DFT results

According to r²SCAN, orthorhombic Co2Sm3Ge3 [Cmcm, #63] has a density of 8.12 g/cm3, an energy relative to competing phases of 45 meV per atom and a total DOS at the Fermi energy of 0.33 per eV per atom.